- LaTmS2 in R-3m, #166: r²SCAN (remark: 4f moments left out) total magnetic moment per atom 0.00 μB per atom
- SrLa2Si2O8 in R-3m, #166: r²SCAN total magnetic moment per atom 0.00 μB per atom
- Ta3SI4Br3 in P3m1: r2SCAN+D3 total magnetic moment per atom 0.00 μB per atom
- CuTaS3 in Pnma: r2SCAN+D4 total magnetic moment per atom 0.00 μB per atom
- Au2TlP2 in Cmcm: r2SCAN+rVV10 total magnetic moment per atom 0.00 μB per atom
- CaLaNiO4 in I4mm, #107: r²SCAN (remark: the magnetic order is undecided) total magnetic moment per atom 0.00 μB per atom
- Sr2GeP4 in P-4c2, #116: r²SCAN total magnetic moment per atom 0.00 μB per atom
- pyrite-type CuS2: PBE total magnetic moment per atom 0.00 μB per atom
- Cs2TiS6 in C2/c: r2SCAN+rVV10 total magnetic moment per atom 0.00 μB per atom
- Rb4OI2 in I4/mmm, #139: r²SCAN total magnetic moment per atom 0.00 μB per atom
- V2As in I4/mmm, #139: r²SCAN total magnetic moment per atom 0.00 μB per atom
- OsI2F4 in C2/m, #12: r²SCAN total magnetic moment per atom 0.29 μB per atom
- VI2 in Pnma, #62: r²SCAN total magnetic moment per atom 1.00 μB per atom
- Ta4W3Os2 in C2/m, #12: PBE total magnetic moment per atom 0.00 μB per atom
- PtBi2 in Pnnm: r²SCAN total magnetic moment per atom 0.00 μB per atom
- Ti3VSn2 in P-6m2: r²SCAN total magnetic moment per atom 0.00 μB per atom
- Mn2TlSbTe in Cmcm, #63: r²SCAN total magnetic moment per atom 0.00 μB per atom
- SrCaRhH5 in P4/nmm: r²SCAN total magnetic moment per atom 0.00 μB per atom
- Zr2As4O13F2 in C2: r2SCAN+rVV10 total magnetic moment per atom 0.00 μB per atom
- Sc2Mn3Al4 in I4/mmm, #139: r²SCAN total magnetic moment per atom 0.00 μB per atom
- Y2Te3 in P-3m1, #164: r2SCAN+rVV10 total magnetic moment per atom 0.00 μB per atom
- Zr3Zn in Pm-3m, #221: PBE total magnetic moment per atom 0.00 μB per atom
- GdPt2 in P63/mmc, #194: r²SCAN total magnetic moment per atom 2.39 μB per atom; vs experiment: GdPt2 (Fd-3m): saturation moment per atom = 2.26 μB
- Ni3TeO6 in R3, #146: r2SCANh total magnetic moment per atom 0.00 μB per atom
- Na3AsS4 in P-421c: r²SCAN total magnetic moment per atom 0.00 μB per atom
- LuYFe3Co in P63mc: r²SCAN total magnetic moment per atom 1.19 μB per atom
- ReAlGe in I4mm: r²SCAN total magnetic moment per atom 0.00 μB per atom
- Rb2CoMn2S4 in C222, #21: r²SCAN total magnetic moment per atom 0.00 μB per atom
- BaAu2GeSe4 in I222: r2SCAN+rVV10 total magnetic moment per atom 0.00 μB per atom
- Cs4Na2Se3 in Cmcm, #63: PBE total magnetic moment per atom 0.00 μB per atom
- brownmillerite Sr2Co2O5 in Ima2, #46: r2SCAN+U+rVV10 (remark: the magnetic order is undecided) total magnetic moment per atom 0.18 μB per atom
- Cs5AuTe2 in R-3m, #166: PBE total magnetic moment per atom 0.00 μB per atom